DFT-r2SCAN predicts that alpha-ruthenium tetraphosphide (temp. 600 K) has a lattice thermal conductivity along the a axis of 9.6 W/mK, a lattice thermal conductivity κl in the b direction of 9.1 W/mK and a κph ∥ c of 11 W/mK. DFT-r2SCAN gives alpha-sodium trioxovanadate(V) a static dielectric constant ε0 of 6.6. Measurements on it find a static permittivity of 17 (α, single crystal, along Z). DFT-r2SCAN predicts that La6MnGe2S14 (P3) has an E_f of -1.91 eV/atom. HSE06+SOC predicts that electron transport in LiCaN (Pnma) has an absolute Seebeck coefficient S(T = 600 K) at doping level N = 1e+18 cm⁻³ of -433 μV K⁻¹, an absolute Seebeck coefficient S(T = 600 K) at doping level N = 1e+19 cm⁻³ of -241 μV K⁻¹ and an absolute Seebeck coefficient S(T = 600 K) at doping level N = 1e+20 cm⁻³ of -86 μV K⁻¹. r2SCAN+rVV10 predicts that InGeSe (R-3m) has a vibrational Helmholtz energy A_vib at 50 K of 27 meV/atom, a vibrational Helmholtz energy A_vib at 100 K of 22 meV/atom, a vibrational Helmholtz energy A_vib at 200 K of -1 meV/atom, a vibrational Helmholtz energy A_vib at 298 K of -35 meV/atom, a vibrational Helmholtz energy A_vib at 600 K of -183 meV/atom and a vibrational Helmholtz energy A_vib at 1000 K of -438 meV/atom. r2SCAN+rVV10 and r2SCAN gives CsBr3 (Pnma) a frequency of the strongest IR mode of 210 1/cm, a band strength A of the most intense IR absorption of 90.1 km/mol, a total infrared absorption intensity of 314 km/mol and a maximum polar-mode LO frequency ωLO of 230 1/cm. DFT-r2SCAN predicts that CuInAl4Se8 (C2) has an rms displacement u_rms of Cu along [100] at T = 298 K of 0.140 Å, a u_rms(Cu) along b at 298 K of 0.139 Å, a r.m.s. amplitude of thermal vibration of Cu along the c-axis at T = 298 K of 0.135 Å, an rms displacement u_rms of In along [100] at T = 298 K of 0.105 Å, a u_rms(In) along b at 298 K of 0.116 Å and a r.m.s. amplitude of thermal vibration of In along the c-axis at T = 298 K of 0.105 Å. HSE06+SOC gives electron transport in ScInS3 (P21/m) a (PF/τ)_max (300 K) of 14 ×10¹⁰ W/(m K² s), a (PF/τ)_max (600 K) of 36 ×10¹⁰ W/(m K² s) and a (PF/τ)_max (900 K) of 53 ×10¹⁰ W/(m K² s). DFT-r2SCAN predicts that ZnMoN2 (P63mc) (temp. 600 K) has a median mean free path of heat-carrying phonons of 11 nm, a median speed of heat-carrying phonons of 4.0 km/s and a median phonon scattering time for heat-carrying modes of 2.2 ps. DFT-r2SCAN predicts that Cd7ZnTe8 (F-43m) has a dE_g/dT at room temperature of -0.31 meV/K, a zero-point renormalisation (ZPR) of Eg of -47 meV, a band gap renormalization at room temperature of -120 meV, a temperature-induced bandgap shift from 0 K to 300 K of -73 meV and an average electronic permittivity εel of 7.60. r2SCAN+rVV10 predicts that β-CsBiS2 (remark: without LO-TO splitting) has a highest-frequency Γ mode without LO–TO splitting of 321 1/cm. DFT-r2SCAN predicts that Pr3Si2O7Cl3 (P21) (at 600 K) has a lattice thermal conductivity along the a axis within a single 100 nm grain of 0.96 W/mK, a b-axis lattice thermal conductivity of a single 100 nm grain of 0.77 W/mK and a lattice thermal conductivity along the c axis within a single 100 nm grain of 0.92 W/mK. DFT-r2SCAN gives AgCu2O2(SO4)2 (C2/m) (remark: has imaginary modes; may be too low, without LO-TO splitting) a phonon cutoff frequency of 1241 1/cm. HSE06+SOC gives holes in 2H-SnS2 (P-3m1) an absolute Seebeck coefficient S(T = 600 K) at doping level N = 1e+18 cm⁻³ of 812 μV K⁻¹, an absolute Seebeck coefficient S(T = 600 K) at doping level N = 1e+19 cm⁻³ of 614 μV K⁻¹, an absolute Seebeck coefficient S(T = 600 K) at doping level N = 1e+20 cm⁻³ of 416 μV K⁻¹ and an absolute Seebeck coefficient S(T = 600 K) at doping level N = 1e+21 cm⁻³ of 226 μV K⁻¹. DFT-r2SCAN predicts that Ca2InAlO5 (Cmc21) has a Raman shift of the strongest line of 478 1/cm, a percentage contribution of the strongest mode to the total integrated Raman intensity of 18, a Raman scattering efficiency S of the strongest mode of 29 ×10⁻⁹ per cm per sr, a total Raman scattering efficiency S of 160 ×10⁻⁹ per cm per sr and an average electronic permittivity εel of 3.61. DFT-r2SCAN predicts that RbGe3NbO9 (P-6c2) (remark: signs depend on the cell's orientation) has a piezoelectric coefficient d22 of -0.3 pC/N.